[PBEsol] Ba2MgSeO6 (Fm-3m): electron effective mass = 0.29 m0
[PBEsol] Ni4Zn3Ga (Pmma, no. 51), neutral Ga monovacancy (VGa), 32-atom cell, from the pure elements: formation energy E_f = 2.68 eV
[SOGGA] Sc3TlB (R-3m, no. 166), C replacing B (CB), 1 in 7 (remark: doubtful: it includes the strain energy of another functional's geometry): substitutional energy = -1.43 eV
[optB88-vdW] Cu2ZnSnS4 (P-42c, no. 112), Ge replacing Sn (GeSn), 1 in 4 (remark: doubtful: it includes the strain energy of another functional's geometry): substitutional energy = 0.16 eV